{"formula": "Hf2Ru4SnGe", "sg": "#166", "xc": "r²SCAN", "ρ [g/cm^3]": 12.60, "energy relative to competing phases [meV/atom]": 11, "cohesive energy [eV atom⁻¹]": 6.33}
{"formula": "AlTaN2", "sg": "#194", "case": "temperature: 300", "xc": "r²SCAN", "c-axis lattice thermal conductivity at 300 K from the Boltzmann transport equation with r2SCAN [W/mK]": 35.07}
{"formula": "zinc metatitanate", "sg": "#46", "xc": "r²SCAN", "elastic shear modulus [GPa]": 57, "Young's modulus E [GPa]": 152}
{"formula": "cubic boron arsenide", "sg": "#216", "case": "temperature: 300", "xc": "r2SCAN+rVV10", "κ_L along the highest-κ direction at 300 K (r2SCAN, BTE) [W/mK]": 1426.45, "isotope-pure κ_ph at T = 300 K, averaged over directions (BTE, r2SCAN) [W/mK]": 1673.23, "4-phonon to total scattering rate ratio τ_4ph⁻¹/τ_tot⁻¹ for heat-carrying modes at 300 K (r2SCAN with dispersion correction) [%]": 24, "Λ_50 at 300 K (phonon BTE, r2SCAN) [nm]": 1286.4, "lattice thermal conductivity along the a axis at 300 K from the Boltzmann transport equation with r2SCAN [W/mK]": 1426.45, "b-axis lattice thermal conductivity at 300 K from the Boltzmann transport equation with r2SCAN [W/mK]": 1426.45, "expt.": "thermal conductivity 1300 W/(m K) (zincblende, single crystal, 298 K, nearly defect-free)"}
{"formula": "copper tungstate", "sg": "#14", "xc": "r2SCAN+U", "heat of formation [eV atom⁻¹]": -1.67, "expt.": "CuWO4 (P-1): formation enthalpy -1105 kJ/mol (298 K)"}
{"formula": "Cu2CdBS3Br", "sg": "#31", "xc": "HSE", "remark": "with a line 85% as strong at 840 cm⁻¹", "HSE06 frequency of the most intense IR mode [1/cm]": 762}
{"formula": "YAlS3", "sg": "#40", "xc": "r2SCAN+rVV10", "magnetic moment per atom [Bohr magnetons per atom]": 0.00}
{"formula": "HfTiNb2", "sg": "F-43m", "xc": "GGA-PBEsol", "mean atomic volume [Å^3/atom]": 18.1}